Crystal, Space group, Theory, Result
AgNi7, "Fm-3m, cubic", GGA-PBEsol, bulk elastic modulus 208 GPa
Rb2SiGeH6, Pm, SCAN+rVV10, cell volume per atom 17.8 A^3/atom